First-principles data

* NaPt2Ga2 (P4/mbm): DFT-r2SCAN mean Bader basin volume V_Bader of Na 8.5 Å3, mean Bader basin volume V_Bader of Pt 23.4 Å3, mean Bader basin volume V_Bader of Ga 12.7 Å3
* LaIrCuIn5 (Imm2): DFT-r2SCAN mean Bader basin volume V_Bader of La 24.9 Å3, mean Bader basin volume V_Bader of Ir 25.2 Å3, mean Bader basin volume V_Bader of Cu 18.4 Å3, mean Bader basin volume V_Bader of In 22.3 Å3
* NbNi2Zn (P4/mmm): DFT-r2SCAN mean Bader basin volume V_Bader of Nb 13.8 Å3, mean Bader basin volume V_Bader of Ni 13.0 Å3, mean Bader basin volume V_Bader of Zn 11.4 Å3
* K2LiTaO4 (I-4): DFT-r2SCAN mean Bader basin volume V_Bader of K 19.6 Å3, mean Bader basin volume V_Bader of Li 3.2 Å3, mean Bader basin volume V_Bader of Ta 11.9 Å3, mean Bader basin volume V_Bader of O 19.0 Å3
* Sr2CuAu4Sn3 (P-4m2): DFT-r2SCAN mean Bader basin volume V_Bader of Sr 20.0 Å3, mean Bader basin volume V_Bader of Cu 16.9 Å3, mean Bader basin volume V_Bader of Au 27.8 Å3, mean Bader basin volume V_Bader of Sn 23.5 Å3
* NaIn(BF4)2 (P-3): DFT-r2SCAN mean Bader basin volume V_Bader of Na 8.2 Å3, mean Bader basin volume V_Bader of In 28.8 Å3, mean Bader basin volume V_Bader of B 1.0 Å3, mean Bader basin volume V_Bader of F 16.3 Å3
* CaAlIrO6 (P-31c): DFT-r2SCAN mean Bader basin volume V_Bader of Ca 12.2 Å3, mean Bader basin volume V_Bader of Al 3.1 Å3, mean Bader basin volume V_Bader of Ir 10.2 Å3, mean Bader basin volume V_Bader of O 13.9 Å3
* MoNi6Sb (Pmm2): DFT-r2SCAN mean Bader basin volume V_Bader of Mo 13.3 Å3, mean Bader basin volume V_Bader of Ni 11.2 Å3, mean Bader basin volume V_Bader of Sb 15.8 Å3